Calculated properties

With r2SCAN+rVV10, we obtain for Sc₂GeS [I4₁/amd] an incompressibility of 92 GPa.